{"formula": "Sn3C", "sg": "R-3m", "xc": "AM05", "average DOS within approximately ±0.2 eV of the Fermi level [states/eV per atom]": 0.390, "direction-averaged Drude plasma frequency [eV]": 7.750, "free-carrier plasma energy in the ab plane [eV]": 8.187, "Drude plasma energy ħω_p along the c axis [eV]": 6.794, "⟨ρλ⟩ (orientational average) [10⁻¹⁶ Ω m²]": 9.681, "product of resistivity and electron mean free path in the ab plane [10⁻¹⁶ Ω m²]": 9.095}
{"formula": "cubic VFeCoGa", "sg": "F-43m", "case": "-0.8% biaxial strain in the (001) plane", "xc": "DFT-PBEsol", "average DOS within approximately ±0.2 eV of the Fermi level [states/eV per atom]": 0.810, "⟨vF⟩ [10⁵ m/s]": 1.480, "degree of spin polarisation around EF [%]": 79.15, "maximum local spin moment [μ_B]": 0.554, "energy difference ΔE with respect to the unstrained lattice [meV/atom]": 0.559, "mean in-plane stress σ∥ (positive = tensile) [GPa]": -0.946}
{"formula": "cubic MgPtSn", "sg": "F-43m", "xc": "GW (G₀W₀@PBE)", "average DOS within approximately ±0.2 eV of the Fermi level [states/eV per atom]": 0.424, "⟨vF⟩ [10⁵ m/s]": 9.766}
{"formula": "monoclinic CsAgAsCl6", "sg": "C2", "xc": "HSE03", "remark": "doubtful: the average over energy may be far from the value at the Fermi level itself, and can even change the other way", "average DOS within approximately ±0.2 eV of the Fermi level [states/eV per atom]": 0.516}
{"formula": "cubic TiTaCr4", "sg": "F-43m", "case": "+1% biaxial strain in the (110) plane", "xc": "DFT-r2SCAN", "average DOS within approximately ±0.2 eV of the Fermi level [states/eV per atom]": 0.568, "energy difference ΔE with respect to the unstrained lattice [meV/atom]": 3.059, "mean in-plane stress σ∥ (positive = tensile) [GPa]": 3.605}
{"formula": "tetragonal Y2Si", "sg": "I4/mcm", "xc": "optB86b-vdW", "average DOS within approximately ±0.2 eV of the Fermi level [states/eV per atom]": 1.574}
{"formula": "tetragonal VW2", "sg": "I4/mmm", "case": "+4.5% shear strain between [001] and [110]", "xc": "DFT-r2SCAN", "average DOS within approximately ±0.2 eV of the Fermi level [states/eV per atom]": 0.448, "⟨vF⟩ [10⁵ m/s]": 6.788, "energy difference ΔE with respect to the unstrained lattice [meV/atom]": 8.359, "shear stress [GPa]": 4.200}
{"formula": "rhombohedral V2AuC", "sg": "R3m", "xc": "DFT-HSE06", "average DOS within approximately ±0.2 eV of the Fermi level [states/eV per atom]": 0.434, "⟨vF⟩ [10⁵ m/s]": 4.330}
{"formula": "tetragonal VSb2", "sg": "I4/mcm", "xc": "r²SCAN+rVV10", "average DOS within approximately ±0.2 eV of the Fermi level [states/eV per atom]": 0.704}
{"formula": "hexagonal TiZn3", "sg": "P63/mmc", "xc": "rMS-RPBEl", "average DOS within approximately ±0.2 eV of the Fermi level [states/eV per atom]": 0.475}
{"formula": "V6CN2", "sg": "P312", "xc": "DFT-HSE06", "average DOS within approximately ±0.2 eV of the Fermi level [states/eV per atom]": 0.328, "Voigt–Reuss–Hill shear modulus [GPa]": 163.8, "E_Hill [GPa]": 416.1, "C11 [GPa]": 516.7, "C12 [GPa]": 186.0, "C13 [GPa]": 195.0}
{"formula": "tetragonal AuF", "sg": "I4/mmm", "xc": "DFT-HSE06", "average DOS within approximately ±0.2 eV of the Fermi level [states/eV per atom]": 0.763, "⟨vF⟩ [10⁵ m/s]": 1.731}